r2SCAN+rVV10 run on Fm-3m ZrN(100) on I41/amd HfSiO4(101), fit 2 finished: shortest distance across = 2.16 Å, interface dipole = -0.354 eV
r2SCAN+rVV10 with HSE06 band edges run on Si₃N₄(0001) [P6₃/m] with a ZnS(111)B [F4̄3m] overlayer, coincidence cell 2 finished: valence offset (film less substrate) = 0.468 eV, conduction offset (film less substrate) = -1.92 eV
r2SCAN+rVV10 run on R-3m CaGa2As2(10-14) on R-3c AlF3(0001) finished: work of separation = 0.669 J/m², shortest distance across = 2.07 Å, interface dipole = -2.78 eV
r2SCAN+rVV10 run on interface between Cr(110) and TiO₂(100) (rutile type) (remark: this method failed a lab check: a work of adhesion's change between two substrates) finished: contact angle = 114 degrees
r2SCAN+rVV10 with HSE06 band edges run on IrSi(011) [Pnma]/BeO(101̄0) [P6₃mc] interface (remark: this method failed a lab check: a barrier's change between two metals on one substrate) finished: electron barrier = 4.99 eV, hole barrier = 4.60 eV
r2SCAN run on monoclinic Co₄Al₅Si in #12 finished: net magnetic moment = 0.00 μB per atom
r2SCAN+rVV10 run on Ta₃Al₂C(110) [P4₁32] on top of RbLuS₂(0001) [R3̄m] (remark: this method failed a lab check: work of separation) finished: work of separation = 0.415 J/m²
r2SCAN+rVV10 run on bilayer ThTe2 finished: normal stiffness = 38.4 GPa/nm, shear stiffness = 8.88 GPa/nm, gap between the layers' outermost nuclei = 3.33 Å